| Compound | Case | Theory | Remark | Isotropic part of the C-13 hyperfine tensor on the atom with the most spin, charge state 0 [MHz] |
|---|---|---|---|---|
| C_i near the SiO2/4H-SiC(11-20) interface | 6.4 Å into the 4H-SiC from interface 1, bonded to 1 C + 2 Si at charge +2, bonded to 1 C + 3 Si at charge -2 | HSE06 | one site in one model; this method missed its lab check | 19.1 |